Computed values

a (112̄0)-oriented ordered Ga₀.₇₅Al₀.₂₅Sb surface (P3m1) (slab thickness = 6.5 Å) was studied in PBEsol, where its electron affinity (EA) equals 4.5 eV. Within HSE06@PBE, a (110)-oriented rocksalt SrS surface (slab thickness = 8.5 Å) is found to have an electron affinity (EA) of 1.8 eV. Within r2SCAN+D3(BJ), a nanosheet of ordered WSe₁.₅S₀.₅ (Cm) (layer count 2) (remark: doubtful) is found to have an electron affinity (EA) of 3.8 eV. A nanosheet of BiSbTe₃ (P2/m) (layer count 2) was studied in PBE+D3(BJ), where its electron affinity (EA) equals 4.4 eV.